Computed values

When orthorhombic SnAg₂BaS₄ (I222) is calculated with PBE0, the calculated min. direct gap is 2.80 eV.